[SOGGA] monoclinic BiLaLi2Se2S2 (P2/m, #10) (remark: doubtful: it includes the strain energy of another functional's geometry): Li2LaBiSe4–Li2LaBiS4 mixing energy (P2/m endmembers as reference) = 21.03 meV atom⁻¹
[rSCAN] monoclinic BiLaLi2SeS3 (Pm, #6) (remark: doubtful: it includes the strain energy of another functional's geometry): Li2LaBiSe4–Li2LaBiS4 mixing energy (P2/m endmembers as reference) = 8.322 meV atom⁻¹